Compound	Space group	Case	Functional	Result
beta-Ga2O3	C2/m	Zr on Ga's site next to interstitial O, charge +1, on the Ga site with 6 O at 1.94 to 2.07 Å and the O site with 3 Ga at 1.84 to 1.94 Å	r2SCAN	Bader charge of Ga (one atom 2.8 Å from the defect's centre) 1.92 e; Bader charge of O (mean over 2 atoms 2.9 Å from the defect's centre) -1.27 e; Bader charge of Ga (one atom 3.0 Å from the defect's centre) 2.00 e; Bader charge of O (one atom 3.1 Å from the defect's centre) -1.33 e; Bader charge of O (mean over 2 atoms 3.7 Å from the defect's centre) -1.29 e; Bader charge of Ga (one atom 3.9 Å from the defect's centre) 2.00 e
alpha-GaN	-	complex formed by Cd on the Ga site and Ge on the Ga site, charge 0	r2SCAN	Bader charge of Ga (mean over 4 atoms 4.2 Å from the defect's centre) 1.62 e; Bader charge of Ga (mean over 2 atoms 4.8 Å from the defect's centre) 1.62 e